First-principles data

TiPt₅Zn₂ (I4/mmm) / r²SCAN / λ_dip (reflectance) 450 nm / dip reflectivity R_dip 60 %
Y₄ZnSe₃ (Pm3̄m) / r²SCAN / λ_dip (reflectance) 530 nm / dip reflectivity R_dip 25 %
YSc₅Pd₆ (Cmmm) / r²SCAN / λ_dip (reflectance) 420 nm / dip reflectivity R_dip 21 %
CaPdAl₃ (I4mm) / r²SCAN / λ_dip (reflectance) 500 nm / dip reflectivity R_dip 48 %
ZrTi5Mn4 (P4/mmm) / r²SCAN / λ_dip (reflectance) 440 nm / dip reflectivity R_dip 50 %
Ti5Te (P-62m) / r²SCAN / λ_dip (reflectance) 530 nm / dip reflectivity R_dip 55 %
MgAu₁₁ (Cmmm) / r²SCAN / λ_dip (reflectance) 470 nm / dip reflectivity R_dip 41 %
Ti₂Co₄Ga₃ (P3̄m1) / r²SCAN / λ_dip (reflectance) 420 nm / dip reflectivity R_dip 52 %
Ti3Ir4In (P4/mmm) / r²SCAN / λ_dip (reflectance) 650 nm / dip reflectivity R_dip 50 %
MoRhP (P6̄2m) / r²SCAN / λ_dip (reflectance) 550 nm / dip reflectivity R_dip 47 %
Ti₈Si (I4/mmm) / r²SCAN / λ_dip (reflectance) 540 nm / dip reflectivity R_dip 51 %
LaNi₅P₂ (Immm) / r²SCAN / λ_dip (reflectance) 420 nm / dip reflectivity R_dip 39 %